Calculated properties

diamond-cubic germanium [Fd-3m, cubic], Sn(Ge)-H(i) complex, net spin 1 μB at charge 0 and 0 μB at charge -1
functional: HSE06 + one-dimensional multiphonon theory
remark: one charge is never the lowest (negative U); from an extrapolated curve; near or past the s-wave limit, so it only shows fast capture; such values missed their lab check badly, and real capture can be far faster
σ_p (direct multiphonon, 300 K, q = -1): 4.6e-14 cm²
σ_p (direct multiphonon, 150 K, q = -1): 2.3e-14 cm²
σ_p (direct multiphonon, 450 K, q = -1): 5.3e-14 cm²
hole capture coefficient C_p at 300 K by direct multiphonon capture, initial charge state -1: 8.7e-07 cm³/s
E_a(σ_p) near 300 K, q = -1 before capture: 0.02 eV

(111) surface of TiN with a full NH overlayer where the next nitrogen layer would lie, Mo atom (in ClMoO2; bonded to 2 O and Cl, and to N of the surface) of the adsorbed product of the step N-H* + MoO2Cl2 → N-MoO2Cl* + HCl, coverage 1.08 per nm²
functional: r²SCAN ΔSCF on r²SCAN+rVV10 geometries
remark: not checked against measurements; an idealized termination; the product may have lower forms; less sure for a transition metal in a compound
binding-energy shift ΔE_B of the Mo 3d5/2 level from that of Mo bound to 2 O and 2 Cl in gaseous MoO2Cl2 after addition of the adsorbate-free surface's work function φ: -6.64 eV
initial-state contribution to the Mo 3d5/2 core-level shift relative to Mo bonded to 2 O and 2 Cl in gas-phase MoO2Cl2, after adding the work function of the adsorbate-free surface: -2.98 eV
final-state (screening) part of the Mo 3d5/2 shift (relative to Mo bonded to 2 O and 2 Cl in gaseous MoO2Cl2, after adding the adsorbate-free surface's work function): -3.66 eV

amorphous InGaZnO_x (In/Ga/Zn molar ratio 1/2/1), In atom (bonded to 5 O; 3.95 Å from the defect) at interstitial H (charge -1; as a hydroxyl; nearest metals Ga at 2.5 Å, Ga at 2.6 Å, Zn at 2.6 Å, In at 2.8 Å and Ga at 2.8 Å)
functional: r2SCAN meta-GGA
remark: such values missed their lab check, which had only other elements; a learned potential made the glass; it may ionize in a larger cell; metals trap two of the electrons, and in HSE06 such forms are almost never as stable as charge +1
¹¹⁵In NMR quadrupolar coupling parameter C_Q: -312 MHz
asymmetry parameter of the nuclear quadrupole interaction: 0.17

surface-hydroxylated (0001) α-Al2O3 (areal density of bridging OH = 15.3 nm⁻²), Cl atom (bonded to Ti; accepting an H bond from O; one of 4 alike) of intact adsorbed TiCl4, coverage 0.73 per nm²
functional: PBEsol ΔSCF on r²SCAN+rVV10 geometries
remark: its lab check passed, but had no case like this
Cl 2p3/2 BE (vs. E_vac of the adsorbate-free surface, one-point calibration to experiment): 201.93 eV

Al [Fm-3m], (111) cleavage with Bi replacing Al atoms at the fracture plane, Bi in the uncleaved crystal, Bi areal density 3.63 nm⁻², i.e. 1 per 4 primitive 2D cells, uncharged cell, interlayer spacing 2.30 Å at the cut
functional: r2SCAN meta-GGA
remark: the guests' form in the crystal is probably only metastable
net Bader charge of bismuth: -1.31 e
nearest Bi–Al separation: 2.82 angstrom
out-of-plane expansion at the sheet: 0.32 angstrom

near-interface O vacancy in Al2O3/4H-SiC(0001), 0.5 Å into the amorphous Al2O3 from interface 2, the C face, (000-1), of 4H-SiC against Al2O3, at a site bonded to 1 Al + 1 C
functional: HSE06 hybrid DFT
remark: one site in one model; a lower structure may be missing; this method missed its lab check
U_eff (q = +1): 0.37 eV

the aqueous cleavage of the Hf-O bond of Hf(OH)3-OHf(OH)3 (a cluster model of HfO2) by HF with H3O⁺, 3 further explicit waters, etchant at 1 mol/L, its parts already together, a path on which the metal first binds the new group
functional: ωB97M-V/SMD//B3LYP-D4
remark: this method missed its lab check; the change with temperature is unreliable; the metal has fewer neighbors than in many solids, so may react far more easily than its film; the metal may hold too few waters; ωB97M-V's barriers on metals are below measured ones; forms with a further bridge, which can be much lower, were left out
maximum Gibbs energy rise from the reactants or any minimum to a later transition state at 80 °C: 68.4 kJ mol⁻¹
log10(k_Eyring/s⁻¹) per bond at 80 °C with 1 mol/L pre-associated etchant: 2.7

Si(100)-(2×1), with one OH and one H on each dimer, and every OH on the same side of the row, C atom (in C5H8O2; bonded to O and 2 C, and to Si of the surface) of reacted acetylacetone (enol) (inserted into a surface Si-Si bond), coverage 0.85 per nm²
functional: PBEsol ΔSCF on r²SCAN+rVV10 geometries
remark: not checked against measurements; other products may be lower
C 1s core-level shift relative to C bonded to O and 2 C in gas-phase Hacac (heavy-atom neighbors at 1.25, 1.43 and 1.50 Å): -2.19 eV

platinum [Fm-3m, cubic], in shear on (111) along [1-10], other stresses relaxed
functional: r2SCAN meta-GGA
remark: a lower, probably false magnetic state was set aside
min. phonon freq. (3.5% shear strain, small-supercell q-points, excl. Γ acoustic modes, imaginary if < 0): 1.99 THz

α-quartz SiO2(0001) with 9.7 geminal silanols per nm², etch step (*O)SiCl3 + HF(g) → *OH + SiCl3F(g) (HF breaking the last Si-O back bond; once the site has reacted with 1 HCl), 1.44 nm² cell
functional: RPBE//r²SCAN+rVV10
remark: not checked against measurements
pre-reaction adsorption energy (negative = favorable): -0.19 eV
E(separated products) − E(separated reactants): -1.75 eV
energy of reaction from infinitely separated reactants to surface-bound products prior to desorption: -1.43 eV
E_des of the gaseous product: -0.32 eV

surface reaction Ru(acac)(CO)2(ads) → Ru(CO)2(ads) + acac(ads) on Ru(10-11), acac: acetylacetonate
functional: RPBE//rev-vdW-DF2
remark: this method puts whole depositions too far uphill
energy change of the surface reaction, each species adsorbed on its own: 0.01 eV

gas-phase reaction e + ReBr → Re⁺ + Br + 2e
functional: r²SCAN-D4//ωB97X-D3(BJ)
remark: not checked against measurements; a ground state's spin is unsure
thermochemical threshold E_th(0 K): 10.52 eV

amorphous InGaZnO_x (In/Ga/Zn molar ratio 1/3/2), O atom (neighbours Ga at 1.85 Å (which has 4 O), Ga at 1.88 Å (4 O), In at 2.12 Å (5 O); 3.12 Å from the defect) at an O vacancy (charge +2; the missing O was bonded to 1 In and 2 Ga; nearest metals Ga at 2.2 Å, In at 2.6 Å, Ga at 3.0 Å, Zn at 3.4 Å and In at 3.5 Å)
functional: r²SCAN with a full core hole
remark: such values missed their lab check; a learned potential made the glass; includes a lasting rearrangement of the glass
O K-edge XAS onset shift vs. the same atom in the defect-free structure: 0.29 eV
change in oxygen K-edge X-ray absorption centroid energy from that of the same atom without the defect: 0.10 eV

pair of neutral Te and La atoms in vacuum, lowest electronic state found, positive if the La end is positive
functional: scalar-relativistic r²SCAN
dipole moment at a separation of 2.4 Å: 5.12 D

wurtzite AlN with In on 8.33% of the cation sites, (0001) film at +2% biaxial strain, one quasi-random Al44In4N48 cell
functional: DFT-LDA
remark: not checked against measurements
basal-plane static dielectric constant at fixed strain: 8.76
static k value along c at fixed strain: 10.30

pair of neutral Pt and Hg atoms in vacuum, lowest electronic state found, relative to the separate atoms
functional: scalar-relativistic r²SCAN
remark: not checked against measurements
interaction energy ΔE_int at 1 Å: 361.9 eV
interaction energy ΔE_int at 1.1 Å: 231.9 eV

InGaZnO4 (amorphous, 6.9 surface OH per nm²), Cl atom (in ClMoO2; bonded to Mo; accepting an H bond from O) of the adsorbed product of the step O-H* + MoO2Cl2 → O-MoO2Cl* + HCl, coverage 0.86 per nm²
functional: PBEsol ΔSCF on r²SCAN+rVV10 geometries
remark: its lab check passed, but had no case like this; one small patch, and a learned potential made the glass; the surface is metastable, as it has a lower form; the product may have lower forms
Cl 2p3/2 BE (vs. E_vac of the adsorbate-free surface, one-point calibration to experiment): 204.29 eV

gas-phase reaction InCl2(NHEt) → InCl2(NH2) + C2H4
functional: transition-state theory on PBE0-D3(BJ)//ωB97M-V
remark: not checked against measurements
base-10 logarithm of the high-pressure limiting rate constant (in s⁻¹) at 200 °C: -15.0
base-10 logarithm of the high-pressure limiting rate constant (in s⁻¹) at 300 °C: -10.0
base-10 logarithm of the high-pressure limiting rate constant (in s⁻¹) at 400 °C: -6.5

Al3Ir [P63/mmc], Al-Ir divacancy
functional: r²SCAN + transition-state theory with r²SCAN vibrations
remark: this method missed its lab check on diffusion in compounds; a lower path may exist; may not be converged with the cell's size; the crystal distorts easily, so it may depend on the cell
log10 of the defect diffusion coefficient along the c axis in cm²/s at 300 °C: -32.6

4H-silicon carbide, V(C)-V(Si) complex, on the hexagonal site of Si and the quasi-cubic site of C, net spin 1 μB at charge +1 and 2 μB at charge 0
functional: r2SCAN meta-GGA
remark: the spin is unsure; may be a broken-symmetry spin state; such values missed their lab check
luminescence band width at 0 K for capture of an electron by the defect with charge +1: 0.33 eV

Rh(CH2CHCH2)(CH2CHCH)* dissociation into Rh(CH2CHCH2)* and CH2CHCH* on the Al/Rh-terminated RhAl(110) surface
functional: optB88-vdW//rev-vdW-DF2
remark: the same calculation in rev-vdW-DF2 missed its lab check; no saddle, as the path falls straight to the products
forward barrier on the proposed reaction coordinate, measured from the adsorbed reactant: 1.11 eV

wurtzite AlN [P63mc], Sb on Al's site, neutral, 1e20 defects/cm³
functional: PBEsol (partly with r²SCAN force constants) + T-matrix and Boltzmann transport
remark: the same calculation in r2SCAN missed its lab check
κ_lat perpendicular to c at 300 K: 91.6 W/(m K)
κ_L ∥ c at 300 K: 93.7 W/(m K)

bare Mo(110), reaction Hf(MeCp)2Me(OMe) → Hf(MeCp)2(OMe)* + Me* (Hf(MeCp)2Me(OMe) = methoxo(methyl)bis(methylcyclopentadienyl)hafnium), 1.12 nm² cell
functional: optB88-vdW//r²SCAN+rVV10
remark: r2SCAN+rVV10 missed its lab check on barriers; crowded by its periodic images; the adsorbed molecule has a nearly broken bond
reaction barrier from the adsorbed state: 0.93 eV

isolated atom of niobium, lowest spin-unrestricted state found
functional: scalar-relativistic r²SCAN
net number of unpaired spins: 5
highest occupied orbital energy: -3.63 eV